Compound  Symmetry  Case  Method  Remark  Result  measured
Fe3Si  Fm-3m  (110) surface, 3.9 Å film  GGA-PBEsol  -  work function 4.86 eV  -
Ta  Im-3m  Mn_Ta, 1/32 substitution  GGA-PBE  -  density of states within about 0.4 eV of the Fermi level 1.244 states/eV per atom  -
InGaTe2  P-6m2  -  rSCAN  -  mean electron mass 0.27 electron masses  -
Al2PAs(11-20) surface  R3m  film thickness 5.9 Å  revTPSS  -  ionization potential 5.51 eV  -
3C-SiC  F-43m  -  HSE06@PBE  -  computed band gap 2.26 eV  band gap = 2.2 eV (3C, 298 K)
Hf2ZrS6  R-3  -  HSE06@PBE  -  computed smallest direct gap 2.449 eV  -
PdPtGeSi  Pm  -  GGA-PBE  -  energy of formation -0.50 eV per atom  -
Pt2S3Te  P3m1  As substituting for S (site 2 of 3), 1 in 12  vdW-DF-C09  doubtful: it includes the strain energy of another functional's geometry  substitution energy 0.48 eV  -
Hf4S5ClSe2  P3m1  pair in the middle configuration  PBE+D3(BJ)  -  interaction energy of the pair (negative for attraction) 0.001 eV  -
sphalerite ZnSe  -  -  PBE0  -  computed band gap 2.74 eV  band gap = 2.67 eV (zincblende)
Al3PAs2  Imm2  -  GGA-PBE  -  lattice constant a 4.004 Å; lattice constant b 12.01 Å; lattice constant c 5.656 Å  -
TaWSi4(010) surface  Cmmm  film thickness 4.0 Å  optB86b-vdW  -  density of states within about 0.2 eV of the Fermi level 1.098 states/eV per atom  -